Computed values

formula	symmetry	system	method	computed smallest direct gap [eV]
tetragonal YScIn$_{2}$N$_{4}$	I$\bar{4}$m2	ε$_{biax}$ = +4.5% in the (001) plane, all other strains zero	MS0	1.254
monoclinic AgZnGaSe$_{3}$	Cm	-	HISS+SOC	1.502